Calculated properties

formula & symmetry & system & method & remark & result \\
\hline
amorphous oxide with a metal composition of In:Ga:Zn = 1:3:2 & - & O atom (bonded to 2 Ga and 1 Zn; 2.87 Å from the defect) at an O vacancy holding two H (charge 0; as two H on metals; the missing O was bonded to 2 Ga and 2 Zn; nearest metals Zn at 1.9 Å, Ga at 2.0 Å, Ga at 2.1 Å, Zn at 2.4 Å and Zn at 3.4 Å) & LAK on r2SCAN geometries & such values missed their lab check; a learned potential made the glass & C_Q(¹⁷O) 4.24 MHz \\
nitrogen-vacancy–hydrogen complex near the interface of Al2SiO5-capped GaN(0001) & - & interface 1 (Al2SiO5 on Ga-polar GaN(0001)), 1.5 Å into the GaN & DFT (r2SCAN) & one site in one model; the defect moves or rebonds away from this site; includes a wider rearrangement of the stack; the passivant doesn't stay bonded at the defect; its depth differs with its charge; not checked against measurements & reaction energy ΔE of passivation by atom exchange with H2 molecules, for a Fermi level in the middle of the GaN band gap (ΔE < 0 if exothermic) 0.65 eV \\
baddeleyite-type hafnia & - & carbon-magnesium pair (C_O–Mg_Hf), charge -1, spin 1/2, on the O site with 3 Hf at a mean 2.08 Å, about C1 symmetry, nucleus: O with 4 Hf at 2.11 to 2.28 Å, 2.54 Å from the atom with the most spin & hybrid DFT (HSE06) & this charge is never the stable one & smallest-magnitude principal value of the ¹⁷O hyperfine tensor -11.6 MHz; ¹⁷O HFC principal value Aii (second largest in magnitude) -11.7 MHz; principal component of A(¹⁷O) with the largest absolute value -25.2 MHz; core-polarization contribution to the ¹⁷O isotropic hyperfine coupling constant 3.14 MHz \\
elementary step SiH3OC(CH3)(CHC(CH3)(O))(ads) → acac(ads) + SiH3(ads) on the Rh(100) surface & - & acac: acetylacetonate & r2SCAN+rVV10//rev-vdW-DF2 & the same calculation in rev-vdW-DF2 missed its lab check; it probably has a faster way to split; only an estimate, as no saddle converged; a reactant or product has no intact minimum & transition-state energy relative to the gas-phase reactant -1.34 eV \\
4H-SiC & P63mc & C on Si's site next to Mg on Si's site, 4H polytype, charge -1, spin 1/2, on the quasi-cubic site of Si and the quasi-cubic site of Si, about C1 symmetry, nucleus: C with 4 C at 1.57 to 1.67 Å, part of the defect, 1.57 Å from the atom with the most spin & hybrid DFT (HSE06) & - & isotropic HFCC for ¹³C -21.4 MHz; axial component b of the carbon-13 hyperfine tensor (A∥ = a + 2b) 1.31 MHz; spin-up minus spin-down electron count in the atom's Voronoi cell -0.004 electrons; s-orbital spin population in the atom's PAW sphere -0.003 electrons; local p-channel spin population (PAW-sphere projection) -0.009 electrons \\
ZnO (zinc oxide) & - & sulfur dopant on an oxygen site (S_O), charge +1, spin 1/2, about C1 symmetry, nucleus: Zn with 3 O at 1.93 to 1.94 Å and 1 S at 2.28 Å, 2.28 Å from the atom with the most spin, the higher in isotropic coupling's size of 2 such & hybrid DFT (HSE06) & this charge is never the stable one; not fully relaxed; probably depends on the cell's size; sensitive to the k-mesh; the isotropic part lacks core polarization & zinc-67 hyperfine interaction along the principal axis of weakest coupling -17.5 MHz; intermediate-magnitude principal value of the ⁶⁷Zn hyperfine tensor -29.1 MHz; ⁶⁷Zn principal hyperfine coupling constant (largest in magnitude) -34.3 MHz \\
α-cristobalite SiO2(101) surface with 4.9 single silanol groups per nm² & - & C atom (in C6H13O3V; bonded to 3 H and C; C-C 1.49 Å; one of 2 alike) of the adsorbed product of the step O-VO(OiPr)2* + H → O-VO(OiPr)(OCMe2)* + H2 (earlier: VO(OiPr)3 binds at O-H and loses OiPr as iPrOH), at a coverage of 0.61/nm² & r2SCAN ΔSCF on r2SCAN+rVV10 geometries & not checked against measurements; the product may have lower forms & initial-state part of the C 1s shift (relative to C bonded to 3 H and C in gaseous VO(OiPr)3) 1.17 eV \\
transition state of the gas-phase protolysis CrO2Cl2 + CH3CH(CH3)OH → CrO2(CH3CH(CH3)O)Cl + HCl & - & singlet pathway & ωB97X-D3(BJ) & - & distance between the Cr and Cl atoms of the bond being broken 2.78 angstrom; Mayer bond order of the breaking Cr–Cl bond 0.44; distance between the H and O atoms of the bond being broken 1.18 angstrom; Mayer bond order of the breaking H–O bond 0.43; distance between the Cr and O atoms of the bond being made 1.87 angstrom; MBO(Cr···O) for the bond being formed 0.66 \\
0.25 ML O(fcc)/Pt(111)-(2×2) & - & surface Pt atom (bonded to 9 Pt, and to C of the adsorbate; 1.0 Å below the adsorbate-free surface's top heavy atom; one of 2 alike) beside the adsorbed product of the step RuCp2 → Ru(C5H5)* + C5H5*, at a coverage of 0.94/nm² & r2SCAN on r2SCAN+rVV10 geometries & the program warned about the relaxation's electronic state; the product may have lower forms & Bader effective charge of platinum in the ground state 0.04 e; Bader atomic charge q(Pt) in the core-hole final state, hole charge counted 0.09 e; max–min spread in initial-state Pt 4f7/2 chemical shifts among like atoms 0.19 eV \\
bare rutile TiO2(110) & - & Cl atom (in Cl3Si; bonded to Si; Cl-Si 2.05 Å; one of 2 alike) of the adsorbed product of the step Si2Cl6 → SiCl3* + SiCl3* (SiCl3 = trichlorosilyl), coverage 0.87 per nm² & r2SCAN on r2SCAN+rVV10 geometries & the product may have lower forms & Bader effective charge of chlorine in the ground state -0.71 e; Bader atomic charge q(Cl) in the core-hole final state, hole charge counted 0.02 e; increase in the adsorbate's Bader electron population with the core hole (an overestimate of the charge transfer) 0.26; max–min spread in initial-state Cl 2p3/2 chemical shifts among like atoms 0.18 eV \\
Si2CN4 & Aea2 & Ta on C's site & r2SCAN with HSE06 band edges & the carriers may be the host's own; a charge may not be stable; this method missed its lab check & lowest stable charge state -3 e \\
monoclinic InGaZnO4 (IGZO) & P2/m, No. 10 & lithium-lithium pair (Li_Zn–Li_Zn), ordered cations, spin moment of 1 μB in the -1 charge state and 0 μB in the -2 charge state & DFT (r2SCAN) & the pair isn't bound at some charges & configuration-coordinate difference ΔQ between the q = -1 and q = -2 equilibrium geometries 4.43 amu^½ Å; maximum atomic displacement between charge states -1 and -2 0.32 angstrom \\
rutile TiO2 with 2 Sc for Ti and 1 Mo for Ti in 16 formula units & - & lowest arrangement found, stress-free, space group Fmm2, the ideal rutile cell's axes a ≤ b, single domain at 0 K and fixed strain & r2SCAN+rVV10 with PBEsol's Born charges and ε∞ & this method missed its lab check; the rutile cell can't hold a distortion that may lower it; a very soft mode makes the permittivity uncertain along one axis; functionals disagree over twofold along one direction; functionals give different space groups; the cell is polar, so this may be a frozen ferroelectric's response; undoped rutile TiO2 comes out much too soft & Tr(ε_static)/3 360; εa(0) 281; b-axis static dielectric constant 281; c-axis static dielectric constant 520 \\
B1 tantalum carbide & - & hafnium dopant on a tantalum site (Hf_Ta) & DFT-PBEsol & not checked against measurements & hydrostatic strain-induced shift in formation energy at ΔV/V = -1.5% 68 meV; hydrostatic strain-induced shift in formation energy at ΔV/V = +1.5% -68 meV; formation energy shift under -2% in-plane biaxial strain on (001) 149 meV; formation energy shift under +2% in-plane biaxial strain on (001) -150 meV; formation energy change ΔE_form (uniaxial stress ∥ [100], -1% strain) 32 meV; formation energy change ΔE_form (uniaxial stress ∥ [100], +1% strain) -34 meV \\
the reaction N2H4* → NH2NH* + H* on Ru(0001) precovered with 1.9 (MeCp) per nm² & - & 1.59 nm² cell & optB88-vdW//rev-vdW-DF2 & the same calculation in rev-vdW-DF2 missed its lab check on clean surfaces' barriers & Ea from the adsorbed reactant 0.74 eV; reverse barrier height, Eb,rev, from products at infinite separation on the surface 1.60 eV \\
solid Ti(C12H14NO)2(NMe2)2 (C12H14NO has SMILES CC([O-])=CC(C)=Nc1ccc(C)cc1) & - & hypothetical P21/c molecular crystal with 4 formula units in the primitive cell, packing taken from the Hf analog & rev-vdW-DF2 & - & average titanium–oxygen bond length 1.949 angstrom; average titanium–nitrogen bond length 2.116 angstrom; shortest non-bonded C...H distance between molecules 2.68 angstrom; smallest intermolecular H–H separation 2.11 angstrom; smallest intermolecular C–C separation 3.46 angstrom \\
SiO2 on pseudomorphic Si0.75Ge0.25(001) with the in-plane lattice constant of Si & - & Si dangling bond (backed by two Si and one Ge, a model of the Pb1 centre) near the interface, 1.0 Å into the Si0.75Ge0.25 from interface 1, total charge 0, reaction: Si-H + NH3 → Si-NH2 + H2 & HISS & one path at one site in one model; the bonds that change differ from those named; an end point may not be fully relaxed; the path dips below its start; not checked against measurements & initial-state energy relative to the isolated neutral passivated site and gas-phase NH3 0.00 eV \\
Li atom occupying an Ni site in amorphous Ni50Zr50 & - & site-averaged & RPBE on r2SCAN geometries & not checked against measurements; a learned potential made the glass; only 1 site gave a value; sites were chosen for an easy hop of the host's atom & defect-pair binding energy with a neighbouring V_Ni (positive: attractive, negative: repulsive) -0.11 eV; migration energy for exchange with a neighbouring Ni vacancy 0.17 eV \\
diamond cubic Si & Fd-3m & Al on Si's site next to interstitial C, net spin 0 μB at charge +1 and 1 μB at charge 0, in a metastable form at charge 0 & hybrid DFT (HSE06) & it has rearranged away from the named sites; the same atoms are lower as another defect & configuration-coordinate difference ΔQ between the q = +1 and q = 0 equilibrium geometries 0.78 amu^½ Å; maximum atomic displacement between charge states +1 and 0 0.07 angstrom \\
surface-bound PF3 on aluminum-terminated NiAl(100) & - & - & r2SCAN+rVV10//rev-vdW-DF2 & the same calculation in rev-vdW-DF2 missed its lab check on binding energies & harmonic ΔG_ads at 200 °C, 10 Pa -1.35 eV; harmonic ΔG_ads at 300 °C, 10 Pa -1.11 eV; harmonic ΔG_ads at 400 °C, 10 Pa -0.87 eV \\
gaseous Hf(NMe2)3(SMe)⁺ & - & doublet, cation of: tris(dimethylamido)(methanethiolato)hafnium & ωB97X-D3(BJ) & - & maximum bond angle θ(N-Hf-S) 116 degrees \\
WN & Pm-3m & interstitial He, under 1 bar of He, if no compound forms & r2SCAN+rVV10 on rescaled r2SCAN geometries & not checked against measurements & log₁₀ ceq (dissolved He atoms per host atom, T = 100 °C) -27.7; log₁₀ ceq (dissolved He atoms per host atom, T = 400 °C) -18.6; log₁₀ ceq (dissolved He atoms per host atom, T = 800 °C) -14.4 \\
O-vacancy–H complex near the interface of non-crystalline Al2O3 on ZnO(11-20) & - & distance from interface 1 into the ZnO: 0.5 Å & HISS & one site in one model; the passivant doesn't stay bonded at the defect; its depth differs with its charge; the same calculation in HSE06 missed its lab check & E(+3/+1) − EV, with EV of ZnO 2.42 eV \\
monoclinic ZrO2 & P21/c & Nb on Zr's site next to a vacancy of O, charge +2, spin 1/2, on the O site with 3 Zr at a mean 2.09 Å, about C1 symmetry, nucleus: O with 1 Nb at 2.00 Å and 3 Zr at 2.19 to 2.32 Å, 2.0 Å from the atom with the most spin & r2SCAN on HSE06 geometries & in a test radical the isotropic part was over 25% off the all-electron value & isotropic hyperfine parameter a for ¹⁷O -9.03 MHz; axial component of the ¹⁷O hyperfine tensor, (A∥ − A_iso)/2 -4.59 MHz \\